First-principles data

Compound  Symmetry  System  Method  Remark  Energy of substitution [eV]
monoclinic InAl2NAs2  Cm  O at the N position (O_{N}), 1 of 6 replaced  MACE-MPA-0 (machine-learned potential)  -  -2.89
tetragonal Ti5Se4  I4/m  Sn at the Ti position (Sn_{Ti}) (7-fold site), 1 of 15 replaced  OFR2  doubtful: it includes the strain energy of another functional's geometry  3.01